| Compound | System | Functional | Remark | Result |
|---|---|---|---|---|
| layered La-doped Pca2₁ HfO2, La on 12.5% of cation sites filling adjacent cation planes ⊥ b in turn, with compensating vacancies on 3.12% of O sites | zero external stress, Hf28La4O62 periodic cell, one domain, index 1 for the long axis and 3 for the polar axis, pointing along P relative to fluorite | r²SCAN+rVV10 | - | e33^clamped-ion 0.49 C/m2; e33 (internal-strain contribution) -2.02 C/m2; clamped-ion elastic stiffness constant c33 419 GPa |
| Ge(100)-(2×1):F with one F on each dimer atom | etch step (*Ge)2GeF2 + Br(g) → (*Ge)GeBrF2 + *Ge• (Br• breaking the Ge-Ge back bond; once the site has reacted with 1 F2), 1.28 nm^2 surface supercell | HSE06-D3(BJ)//r²SCAN+rVV10 | not checked against measurements; without the halogen atom's spin-orbit coupling | best-site reaction energy, ΔEr, with the separated reactants as the zero of energy -1.20 eV |
| first transition state in the aqueous cleavage of the Si-O bond of Si(C6H5)(OH)2-OSiH3 (a cluster model of a low-k film or a silane's monolayer) by H3PO4 | 3 further explicit waters, etchant at 1 mol/L, associative path; at this point: Si-O forms | B3LYP-D4/C-PCM | - | interatomic distance r(Si-O) for the bond to the departing group 1.676 Å; imaginary frequency magnitude 75 1/cm; forming Si–O bond distance 2.320 Å; angle θ between the incipient bond and the bond to the leaving group (LG) 174 deg |
| amorphous In-Ga-O with In:Ga = 1:5 | O atom (bonded to 3 Ga; 2.58 Å from the defect) at interstitial H (charge +1; as a hydroxyl; nearest metals Ga at 2.5 Å, Ga at 2.6 Å, In at 2.8 Å, Ga at 2.8 Å and In at 2.9 Å) | LAK on r²SCAN geometries | such values missed their lab check; a learned potential made the glass | ¹⁷O NMR quadrupolar coupling parameter C_Q 5.70 MHz |